| formula | case | method | remark | sum of the infrared intensities of their stretching vibrations after the step, for light polarized along the surface normal [km/mol] |
|---|---|---|---|---|
| alpha-cristobalite SiO2 (101) surface carrying 4.9 × 10¹⁴ single silanols/cm² | those unreacted O-H bonds that were held in place (5 per cell) around the step O-HfCl3* + H → O-HfCl2* + HCl (earlier: HfCl4 binds at O-H and loses Cl as HCl), cell area 1.6 nm² | finite-field PBEsol | not checked against measurements; the product may have lower forms; each bond is taken as a local mode | 163 |